Calculated properties

Calculations on the (110) facet of Mg3TeSe2 (Cmc21) with r2SCAN+rVV10 yield an ionization potential (IP) of 6.43 eV. With PBE0, we obtain for Hf4CaSr3O12 (Pm) a mean atomic volume of 13.4 A^3/atom. Calculations on AlMn3C (Pm-3m) with PBEsol, Reuss's bound at 300 K yield a PBEsol Reuss bulk modulus KR at 300 K of 223.2 GPa. Calculations on La3ScSe6 (R-3) with r2SCAN+rVV10 yield a net magnetization of 0.00 Bohr magnetons per atom.